We ran MS1 on Nb2RuNiSn2 (I-42d) (remark: doubtful: it includes the strain energy of another functional's geometry) and found that its energy of formation is -0.37 eV per atom.